Calculated properties

Task: estimate the transition-state theory on ωB97M-V//r2SCAN+rVV10 result for the etch step (*Si)2(*SiH)SiF + H2O(g) → (*Si)2SiF(OH) + *SiH2 (H2O breaking the Si-Si dimer bond) on (2×1)-reconstructed Si(100) carrying one H on every dimer atom (periodic surface cell, 1.18 nm² in area) (remark: r2SCAN+rVV10 missed its lab check on barriers).
Answer: log10 of the rate in s⁻¹ at which a free site reacts over the barrier with the gas at 1 Torr, 25 °C -12.5, log10 of the rate in s⁻¹ at which a free site reacts over the barrier with the gas at 1 Torr, 250 °C -6.1, log10 of the rate in s⁻¹ at which a free site reacts over the barrier with the gas at 1 Torr, 600 °C -2.6, log10 of the unimolecular rate constant in s⁻¹ at 25 °C, adsorbed state to transition state -7.1, log10 of the unimolecular rate constant in s⁻¹ at 250 °C, adsorbed state to transition state 0.8 and log10 of the unimolecular rate constant in s⁻¹ at 600 °C, adsorbed state to transition state 5.0